We ran r2SCAN+rVV10 on rhombohedral LiTlSn₂Br₆ in R3 and found that its conduction-band density-of-states effective mass is 0.77 mₑ, its electron effective density of states (Nc) at 300 K is 1.7e+19 cm^-3, its energy difference between the first and second conduction bands is 0.03 eV, its hole effective mass mh* is 0.44 mₑ, its hole density-of-states effective mass is 0.42 mₑ and its VB effective density of states at 300 K is 6.8e+18 cm^-3.

When Y3Pd4Zn4 in Immm is calculated with r2SCAN meta-GGA, the (ρλ)_max (worst transport axis) is 24.5 ×10⁻¹⁶ Ω m².

We ran r2SCAN meta-GGA on cubic La₃Mg₅ in Im3̄m and found that its shortest La–Mg bond length is 3.39 angstrom and its dNN(Mg–Mg) is 3.39 angstrom.

When tetragonal HfTi₂Bi in P4/mmm is calculated with r2SCAN meta-GGA, the shortest Ti–Bi bond length is 2.97 angstrom and the shortest Hf–Ti bond length is 3.00 angstrom.

When monoclinic Sr₂PdZnN in P2₁/m is calculated with r2SCAN meta-GGA, the optical dielectric constant (real part, 633 nm) is 6.5 and the absorptive part ε2 of the complex permittivity for 633 nm light is 8.9.

When monoclinic RbPbPSe₄ in P2₁/m is calculated with r2SCAN+rVV10, the formation energy per atom is -0.68 eV/atom.

We ran r2SCAN meta-GGA on K2Li3IrO6 in C2/m and found that its net magnetization is 0.00 μB/atom.

When rhombohedral Sc₄Ni₂CuZn in R3̄m is calculated with r2SCAN meta-GGA, the (ρλ)_max (worst transport axis) is 11.7 ×10⁻¹⁶ Ω m².

We ran r2SCAN+rVV10 on orthorhombic ordered LaTe₀.₇₅S₀.₂₅ in Cmmm and found that its shortest La–S bond length is 2.94 angstrom and its shortest La–Te bond length is 3.17 angstrom.

When rhombohedral RbCmO₂ in R3̄m is calculated with r2SCAN meta-GGA, the mean atoms-in-molecules (AIM) charge on Rb is 0.80 e, the mean net atomic charge of curium from Bader analysis is 2.01 e and the mean atoms-in-molecules (AIM) charge on O is -1.41 e.

We ran r2SCAN meta-GGA on rhombohedral La₆RuIr₂Au in R3 and found that its D(EF) is 0.66 per eV per atom.

We ran r2SCAN meta-GGA on cubic MnCoRhGa in F4̄3m and found that its elastic shear modulus is 82.8 GPa, its E is 214 GPa, its Poisson's coefficient ν is 0.29, its ρ_calc is 9.14 g/cm^3, its hydrostatic bulk modulus is 169 GPa and its universal elastic anisotropy index is 1.3.